{"compound": "Hf2NiP2", "space_group": "P63/mmc", "method": "r2SCAN", "occupied Ni d-state mismatch relative to copper [eV]": 0.38}
{"compound": "ordered Sr0.5Ca0.5Cu2S2", "space_group": "#11", "method": "HSE06", "calculated bandgap [eV]": 2.01}
{"compound": "BaCoF4", "space_group": "#36", "method": "a test of r²SCAN+U's magnetic order (no splitting calculated)", "HSE06 mean altermagnetic band splitting [eV]": 0.000}
{"compound": "In6Pt3Rh2", "space_group": "#123", "method": "PBE", "density ρ [g/cc]": 11.78, "signed distance to the hull of all other phases (positive above) [meV atom⁻¹]": 56, "cohesive energy (E_coh) [eV per atom]": 4.21, "N(EF) [per eV per atom]": 0.57}
{"compound": "Fe3O8Ti2", "space_group": "#12", "method": "r2SCAN", "enthalpy of formation [eV per atom]": -2.32}
{"compound": "AuV2S4", "space_group": "Imm2", "method": "r2SCAN", "density ρ [g/cc]": 5.23, "signed distance to the hull of all other phases (positive above) [meV atom⁻¹]": 27, "cohesive energy (E_coh) [eV per atom]": 4.41}
{"compound": "Na2Fe2SeS3", "space_group": "P21", "method": "r2SCAN", "atomic volume [Å³ per atom]": 23.9}
{"compound": "BaCuF4", "space_group": "Cmc21", "method": "r2SCAN", "current spin polarization P (maximized over direction) [%]": 0.0, "max. AM spin splitting [eV]": 0.00, "avg. altermagnetic splitting ΔE_avg [eV]": 0.000, "energy of the lowest non-altermagnetic order relative to the lowest altermagnetic order [meV per magnetic atom]": -0.8}
{"compound": "rutile palladium dioxide", "method": "PBE", "magnetization M [Bohr magnetons per atom]": 0.00}
{"compound": "Au3Tm", "space_group": "#194", "method": "PBE", "enthalpy of formation [eV per atom]": -0.70}
{"compound": "AlBe2N4V", "space_group": "#7", "method": "r2SCAN", "density ρ [g/cc]": 3.47, "signed distance to the hull of all other phases (positive above) [meV atom⁻¹]": 32, "cohesive energy (E_coh) [eV per atom]": 5.60}
{"compound": "F4MnPd", "space_group": "#65", "method": "r²SCAN+U", "magnetization M [Bohr magnetons per atom]": 1.17}